formula; symmetry; functional; result
NiO9Sr3Tc2; P-3m1, no. 164; r²SCAN+U; "electron occupation of the 3d subshell per nickel atom 8.1; normalized first moment of the occupied Ni 3d projected density of states about E_F -4.08 eV; electron occupation of the 4d subshell per technetium atom 4.6; normalized first moment of the occupied Tc 4d projected density of states about E_F -4.93 eV; electron occupation of the 2p subshell per oxygen atom 5.1; normalized first moment of the occupied O 2p projected density of states about E_F -4.17 eV"
Ba4Br2SnTe; P2/m, no. 10; r²SCAN+rVV10; "electron occupation of the 5s subshell per tellurium atom 1.9; normalized first moment of the occupied Te 5s projected density of states about E_F -11.37 eV; electron occupation of the 5p subshell per tellurium atom 5.4; normalized first moment of the occupied Te 5p projected density of states about E_F -3.10 eV; electron occupation of the 4p subshell per bromine atom 5.8; normalized first moment of the occupied Br 4p projected density of states about E_F -5.47 eV"
FrGaO8S2; P-3, no. 147; r2SCAN; "electron occupation of the 4s subshell per gallium atom 0.5; occupied Ga 4s band center relative to the valence band maximum -8.52 eV; electron occupation of the 4p subshell per gallium atom 0.9; occupied Ga 4p band center relative to the valence band maximum -6.58 eV; electron occupation of the 3p subshell per sulfur atom 1.2; occupied S 3p band center relative to the valence band maximum -6.03 eV"
TiCo2Ga5; I4/mmm; r2SCAN; "electron occupation of the 3d subshell per titanium atom 3.1; normalized first moment of the occupied Ti 3d projected density of states about E_F -1.82 eV; electron occupation of the 3d subshell per cobalt atom 8.0; normalized first moment of the occupied Co 3d projected density of states about E_F -1.68 eV; electron occupation of the 4s subshell per gallium atom 1.0; normalized first moment of the occupied Ga 4s projected density of states about E_F -7.09 eV"
Ba5Ga2; Ibam, no. 72; r2SCAN; "electron occupation of the 5p subshell per barium atom 6.0; normalized first moment of the occupied Ba 5p projected density of states about E_F -14.42 eV; electron occupation of the 4s subshell per gallium atom 1.7; normalized first moment of the occupied Ga 4s projected density of states about E_F -5.30 eV; electron occupation of the 4p subshell per gallium atom 3.5; normalized first moment of the occupied Ga 4p projected density of states about E_F -0.77 eV"
Ag6S2Te; C2/m, no. 12; r²SCAN+rVV10; "electron occupation of the 4d subshell per silver atom 9.8; normalized first moment of the occupied Ag 4d projected density of states about E_F -4.64 eV; electron occupation of the 5s subshell per tellurium atom 1.8; normalized first moment of the occupied Te 5s projected density of states about E_F -11.87 eV; electron occupation of the 5p subshell per tellurium atom 4.8; normalized first moment of the occupied Te 5p projected density of states about E_F -3.05 eV"
Tl2HgCdF6; C2/m; r2SCAN; "electron occupation of the 4d subshell per cadmium atom 9.9; occupied Cd 4d band center relative to the valence band maximum -5.61 eV; electron occupation of the 2p subshell per fluorine atom 5.7; occupied F 2p band center relative to the valence band maximum -2.50 eV"
La6Ge2SbTe3; C2/m; r²SCAN+rVV10; "electron occupation of the 5d subshell per lanthanum atom 2.0; electron occupation of the 4f subshell per lanthanum atom 0.1; normalized first moment of the occupied La 4f projected density of states about E_F -1.80 eV; electron occupation of the 4s subshell per germanium atom 1.4; normalized first moment of the occupied Ge 4s projected density of states about E_F -7.53 eV; electron occupation of the 4p subshell per germanium atom 3.1"
CaGeNi; P4/nmm, no. 129; r2SCAN; "electron occupation of the 3d subshell per nickel atom 8.9; normalized first moment of the occupied Ni 3d projected density of states about E_F -1.98 eV; electron occupation of the 4s subshell per germanium atom 1.6; normalized first moment of the occupied Ge 4s projected density of states about E_F -8.94 eV; electron occupation of the 4p subshell per germanium atom 3.7; normalized first moment of the occupied Ge 4p projected density of states about E_F -2.86 eV"
Ga2GeNi5; I4/mmm, no. 139; r2SCAN; "electron occupation of the 4s subshell per germanium atom 1.5; normalized first moment of the occupied Ge 4s projected density of states about E_F -9.82 eV; electron occupation of the 4p subshell per germanium atom 3.1; normalized first moment of the occupied Ge 4p projected density of states about E_F -4.81 eV"
IrLa2RhSn4; Amm2, no. 38; r2SCAN; "electron occupation of the 5d subshell per iridium atom 8.2; normalized first moment of the occupied Ir 5d projected density of states about E_F -2.57 eV; electron occupation of the 5s subshell per tin atom 1.3; normalized first moment of the occupied Sn 5s projected density of states about E_F -7.82 eV; electron occupation of the 5p subshell per tin atom 2.7; normalized first moment of the occupied Sn 5p projected density of states about E_F -2.93 eV"
C4H32N2O20P4Zn; P-1; r²SCAN+rVV10; "electron occupation of the 2p subshell per nitrogen atom 3.9; occupied N 2p band center relative to the valence band maximum -6.68 eV; electron occupation of the 1s subshell per hydrogen atom 0.4; occupied H 1s band center relative to the valence band maximum -6.11 eV; electron occupation of the 3d subshell per zinc atom 10; occupied Zn 3d band center relative to the valence band maximum -3.16 eV"
Al2FeIr2ZnZr3; Amm2, no. 38; r2SCAN; "electron occupation of the 3d subshell per zinc atom 9.9; normalized first moment of the occupied Zn 3d projected density of states about E_F -7.19 eV; electron occupation of the 3p subshell per aluminum atom 2.4; normalized first moment of the occupied Al 3p projected density of states about E_F -3.00 eV"
C10H12IN3O6S; P21/m, no. 11; r²SCAN+rVV10; "electron occupation of the 2p subshell per nitrogen atom 3.9; occupied N 2p band center relative to the valence band maximum -5.43 eV; electron occupation of the 3p subshell per sulfur atom 1.5; occupied S 3p band center relative to the valence band maximum -6.86 eV; electron occupation of the 5p subshell per iodine atom 4.9; occupied I 5p band center relative to the valence band maximum -1.79 eV"
Ge2MnPd8; Cm, no. 8; r2SCAN; "electron occupation of the 4p subshell per germanium atom 2.7; normalized first moment of the occupied Ge 4p projected density of states about E_F -4.23 eV"
Mn3Ni3Sn2; R3m; r2SCAN; "electron occupation of the 5p subshell per tin atom 3.4; normalized first moment of the occupied Sn 5p projected density of states about E_F -4.11 eV"
Sc6Ga2CO; P4/mmm; r2SCAN; "electron occupation of the 2p subshell per carbon atom 3.5; normalized first moment of the occupied C 2p projected density of states about E_F -2.94 eV; electron occupation of the 2p subshell per oxygen atom 4.9; normalized first moment of the occupied O 2p projected density of states about E_F -7.13 eV"
AgBr6CsSn; P312, no. 149; r²SCAN+rVV10; "electron occupation of the 5p subshell per cesium atom 6.0; occupied Cs 5p band center relative to the valence band maximum -7.53 eV; electron occupation of the 4d subshell per silver atom 9.9; occupied Ag 4d band center relative to the valence band maximum -1.86 eV; electron occupation of the 5s subshell per tin atom 1.2; occupied Sn 5s band center relative to the valence band maximum -8.12 eV"
Fe2NiPt6; Fmmm; r2SCAN; "electron occupation of the 3d subshell per iron atom 6.4; normalized first moment of the occupied Fe 3d projected density of states about E_F -4.07 eV; electron occupation of the 3d subshell per nickel atom 8.7; normalized first moment of the occupied Ni 3d projected density of states about E_F -2.20 eV; electron occupation of the 5d subshell per platinum atom 9.0; normalized first moment of the occupied Pt 5d projected density of states about E_F -3.57 eV"
Zr6MnGa2; P-62m; r2SCAN; "electron occupation of the 4p subshell per gallium atom 2.5; normalized first moment of the occupied Ga 4p projected density of states about E_F -1.93 eV"
Pd3(AsO4)2; P-1; r2SCAN; "electron occupation of the 2p subshell per oxygen atom 4.9; occupied O 2p band center relative to the valence band maximum -4.45 eV"
BaGeN2; I-42d, no. 122; r2SCAN; "electron occupation of the 5p subshell per barium atom 5.9; occupied Ba 5p band center relative to the valence band maximum -12.22 eV; electron occupation of the 4s subshell per germanium atom 1.0; occupied Ge 4s band center relative to the valence band maximum -10.68 eV; electron occupation of the 4p subshell per germanium atom 1.3; occupied Ge 4p band center relative to the valence band maximum -4.00 eV"
Cs3F7Ge; P4/mbm, no. 127; r2SCAN; "electron occupation of the 2p subshell per fluorine atom 5.7; occupied F 2p band center relative to the valence band maximum -2.78 eV"
MgPt2Sr2; Immm, no. 71; r2SCAN; "electron occupation of the 5d subshell per platinum atom 9.5; normalized first moment of the occupied Pt 5d projected density of states about E_F -3.03 eV"